First-principles data

Within r²SCAN on r²SCAN+rVV10 geometries, a C atom (bonded to 3 F and C; one of 2 alike) of intact adsorbed hexafluoroacetylacetone (enol) on bare Cu2O(111) (coverage 0.81 per nm²) (remark: another termination may be more stable; the surface is metastable, as it has a lower form; includes a rearrangement of the slab; at best metastable, as a reacted form is lower) is found to have a Bader charge of C (ground state) of 1.85 e and a range of the initial-state C 1s shifts over the like atoms (highest less lowest) of 0.23 eV. Within r²SCAN on r²SCAN+rVV10 geometries, a C atom (bonded to H, 2 C and Pt; one of 2 alike) of intact adsorbed Pt(MeCp)Me3 on bare (100)-oriented silicon surface with asymmetric dimers in a primitive (2×2) pattern (surface coverage 0.85 nm⁻²) (remark: partly dissociated, with a bond stretched by over 18%; at best metastable, as a reacted form is lower) is found to have a Bader charge of C (ground state) of -0.17 e, a Bader charge of C (with the core hole, counting its charge) of -1.22 e and an adsorbate's gain of Bader electrons with the core hole (which overstates the charge transfer) of 0.28. A C atom (bonded to 3 C and Ru) of intact adsorbed Ru(EtCp)2 on clean Pd(111) surface (surface coverage 0.95 nm⁻²) was studied in r²SCAN on r²SCAN+rVV10 geometries (remark: partly dissociated, with a bond stretched by over 18%), where its Bader charge of C (ground state) equals -0.10 e, its Bader charge of C (with the core hole, counting its charge) equals -1.22 e and its adsorbate's gain of Bader electrons with the core hole (which overstates the charge transfer) equals 0.85. Within r²SCAN on r²SCAN+rVV10 geometries, a C atom (bonded to 2 H and 2 C; one of 2 alike) of intact adsorbed butanal on clean Co(0001) surface (surface coverage 1.19 nm⁻²) is found to have a Bader charge of C (ground state) of 0.03 e and a range of the initial-state C 1s shifts over the like atoms (highest less lowest) of 0.25 eV. Within r²SCAN on r²SCAN+rVV10 geometries, a C atom (in a molecule with no bond to the surface; bonded to H and 2 C; one of 5 alike) of intact adsorbed aniline on H/Ru(0001) (1 ML, fcc hollow) (surface coverage 0.99 nm⁻²) is found to have a Bader charge of C (ground state) of 0.06 e, a Bader charge of C (with the core hole, counting its charge) of -1.25 e, an adsorbate's gain of Bader electrons with the core hole (which overstates the charge transfer) of 0.37 and a range of the initial-state C 1s shifts over the like atoms (highest less lowest) of 0.25 eV. A C atom (in C8H20N2OTa; bonded to N and 3 C) of the adsorbed product of the step O-Ta(NtBu)(NEt2)2* + H2O → O-Ta(NtBu)(NEt2)(OH)* + HNEt2 (earlier: Ta(NtBu)(NEt2)3 binds at O-H and loses NEt2 as HNEt2) on amorphous InGaZnO4 with 6.9 OH per nm² (coverage 0.86 per nm²) was studied in r²SCAN on r²SCAN+rVV10 geometries (remark: one small patch, and a learned potential made the glass; the surface is metastable, as it has a lower form; the product may have lower forms), where its Bader charge of C (ground state) equals 0.51 e, its Bader charge of C (with the core hole, counting its charge) equals -0.67 e and its adsorbate's gain of Bader electrons with the core hole (which overstates the charge transfer) equals 0.15. A C atom (in C4H12N2Sb; bonded to 3 H and N; one of 4 alike) of the adsorbed product of the step O-H* + Sb(NMe2)3 → O-Sb(NMe2)2* + HNMe2 on (101)-oriented α-cristobalite SiO₂ with a single-silanol surface concentration of 4.9 × 10¹⁴ cm⁻² (surface coverage 0.61 nm⁻²) was studied in r²SCAN on r²SCAN+rVV10 geometries (remark: the product may have lower forms), where its Bader charge of C (ground state) equals 0.43 e and its range of the initial-state C 1s shifts over the like atoms (highest less lowest) equals 0.41 eV. Within r²SCAN on r²SCAN+rVV10 geometries, a C atom (bonded to 2 H, O and C; one of 4 alike) of intact adsorbed Si(OEt)4 on pristine monoclinic HfO₂(001) (surface coverage 0.95 nm⁻²) (remark: the surface is metastable, as it has a lower form; partly dissociated, with a bond stretched by over 18%; at best metastable, as a reacted form is lower) is found to have a Bader charge of C (ground state) of 0.46 e, a Bader charge of C (with the core hole, counting its charge) of -0.59 e, an adsorbate's gain of Bader electrons with the core hole (which overstates the charge transfer) of 0.14 and a range of the initial-state C 1s shifts over the like atoms (highest less lowest) of 0.27 eV. Within r²SCAN on r²SCAN+rVV10 geometries, a C atom (in C3H10AlN2O; bonded to 3 H and C; one of 2 alike) of the adsorbed product of the step N-AlMe(OiPr)* + N2H4 → N-Al(OiPr)(NHNH2)* + CH4 (earlier: AlMe2(OiPr) monomer binds at N-H and loses Me as CH4) on (101̄0)-oriented AlN whose outermost Al atoms each carry one NH₂ and whose outermost N atoms each carry one H (surface coverage 1.08 nm⁻²) (remark: the product may have lower forms) is found to have a Bader charge of C (ground state) of -0.01 e, a Bader charge of C (with the core hole, counting its charge) of -1.11 e, an adsorbate's gain of Bader electrons with the core hole (which overstates the charge transfer) of 0.09 and a range of the initial-state C 1s shifts over the like atoms (highest less lowest) of 0.07 eV. The iridium interstitial in 4H-SiC in P6₃mc, hexagonal (4H polytype, charge state +3) was studied in r2SCAN, where its Bader charge of C (mean over 3 atoms 2.2 Å from the defect's centre, the lower in value of 2 sorts there) equals -2.44 e, its Bader charge of C (mean over 3 atoms 2.2 Å from the defect's centre, the higher in value of 2 sorts there) equals -2.35 e, its Bader charge of Si (mean over 3 atoms 2.2 Å from the defect's centre) equals 2.67 e, its Bader charge of Si (mean over 3 atoms 2.7 Å from the defect's centre) equals 2.73 e and its Bader charge of Si (mean over 3 atoms 3.6 Å from the defect's centre) equals 2.73 e. Within r²SCAN on r²SCAN+rVV10 geometries, a C atom (in C8H12Pt; bonded to H, 2 C and Pt) of reacted Pt(MeCp)Me3 (split into C9H15Pt (on N and Si) and H (on N)) on clean (0001) surface of β-Si₃N₄ (surface coverage 0.67 nm⁻²) (remark: the surface is metastable, as it has a lower form; other products may be lower; less sure, as electrons probably drifted into a level that the hole pulls down) is found to have a Bader charge of C (with the core hole, counting its charge) of -1.01 e and an adsorbate's gain of Bader electrons with the core hole (which overstates the charge transfer) of 0.36. A C atom (in C6H14NSi; bonded to 3 H and C; one of 4 alike) of reacted SiH3(NiPr2) (split into C6H14NSi (on Ta) and 3 × H (on Ta)) on clean Ta(110) surface (surface coverage 0.81 nm⁻²) was studied in r²SCAN on r²SCAN+rVV10 geometries (remark: other products may be lower; the hole is probably overscreened in this small cell; a charge-transfer final state, so the main line may lie higher), where its Bader charge of C (with the core hole, counting its charge) equals -1.08 e and its adsorbate's gain of Bader electrons with the core hole (which overstates the charge transfer) equals 0.52.